Q: What does PET-OMAD-S (machine-learned potential) give for Al1 Ga2 N4 Y1 (P2/m) (in the unit cell of YSc2AlN4)?
A: The VRH shear modulus G is 45.35 GPa, the isotropic Young's modulus in the Voigt–Reuss–Hill (VRH) scheme is 121.1 GPa, the polycrystalline Poisson's ratio ν (Hill average) is 0.336, the longitudinal wave velocity of the polycrystalline aggregate is 5.675 km s⁻¹, the isotropic aggregate V_S is 2.824 km s⁻¹ and the Θ_D (elastic) is 419.6 K.

Q: What does GGA-PBEsol give for NiSi2 (P-3m1) (on the lattice of NiAl2) (remark: doubtful)?
A: The mean Fermi speed is 7.855 10⁵ m/s.

Task: estimate the PW91 result for Hf1 N2 Ru1 (P-6m2).
Answer: density of states N(E) averaged over approximately E_F ± 0.2 eV 0.720 states/eV per atom

Q: What does PBE+D3(BJ) give for S2 Se4 Sn2 V1 (Cm) ((001) plane strained biaxially by +0.75%)?
A: The maximum first-shell V–neighbour separation r_max is 2.588 Å and the lattice strain perpendicular to the (001) planes is -0.901 %.

Task: estimate the r²SCAN result for Cs1 F4 K1 Mn1 (I4mm).
Answer: magnetic moment per atom 0.71 Bohr magnetons per atom

Q: What does PET-MAD-S 1.6 (machine-learned potential) give for Mg2 Pb3 S4 Se1 (Imm2) ((001) plane strained biaxially by +3%, remaining dimensions unchanged)?
A: The strain energy is 16.13 meV atom⁻¹ and the avg. in-plane stress (+ = tension) is 3.409 GPa.

Q: What does LDA give for Ce1 Hg1 Pd1 (P-62m) (remark: doubtful: it includes the strain energy of another functional's geometry)?
A: The E_form is -0.61 eV atom⁻¹.

Q: What does LDA give for As2 B3 In2 N3 (R3m) (under 6 GPa pressure) (remark: doubtful)?
A: The density of states N(E) averaged over approximately E_F ± 0.2 eV is 0.168 states/eV per atom.

Task: estimate the GGA-PBE result for R8 Ge.
Answer: D_calc 5.575 g/cc, mean distance to the closest neighbouring atom 2.512 Å, length of lattice vector a 10.02 Å, lattice parameter c 5.969 Å and minimum Ge–neighbor distance d_min 2.507 Å
In experiments on Ge (diamond cubic, Fd-3m), the density is 5.36 g/cm³.

Task: estimate the r²SCAN result for Co1 Se4 V2 (C2/m) (-1% uniaxial deformation along [100]).
Answer: maximum first-shell Co–neighbour separation r_max 2.449 Å and avg. transverse strain ε_T 0.205 %

Task: estimate the revPBE result for TaNbP2 (P-6m2) (+2.25% biaxial strain in the (0001) plane, other dimensions held).
Answer: mean Fermi speed 3.608 10⁵ m/s

Task: estimate the vdW-DF-cx result for Hf2 O8 Si1 Zr1 (I-4m2) ((001) plane strained biaxially by +0.75%).
Answer: electron effective mass m* 0.59 m_0